- amorphous Ga-Zn oxide (Ga:Zn = 5:1), Ga atom (neighbours O at 1.84, 1.84 and 1.88 Å; H at 1.55 Å; nearest metal Zn at 3.01 Å; 1.55 Å from the defect) at an O vacancy with one H 3.9 Å away (charge -1; as H on metal; the missing O was bonded to 2 Ga and 2 Zn; the metals nearest to the vacant site are Ga at 1.4 Å, Ga at 1.7 Å, Ga at 2.1 Å, Ga at 3.0 Å and Ga at 3.6 Å): r²SCAN (remark: not checked against measurements; a learned potential made the glass; metals trap two of the electrons; without the cell's charged background, about 0.2 eV higher per unit of positive charge; with the core hole its sign may differ) Ga 1s binding energy shift in the initial-state approximation, relative to the Ga mean in the pristine film -0.12 eV, initial-state gallium 1s core-electron binding energy minus that of the same atom without the defect -0.31 eV